Computed values

Calculations on AuSrGe3 (No. 107) with PBEsol yield a formation energy per atom of -0.5 eV per atom.
With r2SCAN, we obtain for VMo2HfN4 (No. 8) a formation energy per atom of -0.9 eV per atom.
With PBEsol, we obtain for AlZnMg6 (No. 65) (atomic ordering with Cmmm symmetry) a V/N of 20 Å³/atom.
With v2-sregTM, we obtain for V2AlB2 (Cmmm) a DOS within ~0.2 eV of EF of 0.647 states/eV per atom, a spin polarisation near the Fermi level of 2.34 % and a maximum spin magnetic moment on a single atom of 0.712 μ_B.
With PBEsol, we obtain for Zn2PdPt3Y2 (No. 156) a bulk modulus B of 134 GPa.
Calculations on NbCsS2 (No. 187) with r2SCAN yield a formation energy per atom of -1.3 eV per atom.
With rVV10, we obtain for C4H16Cl4FeN2 (No. 14) (external pressure of 2 GPa) a total magnetic moment per atom of 0.1 μB per atom.
Calculations on RbKP6 (I422) with HSE06 yield a theoretical bandgap of 1.9 eV.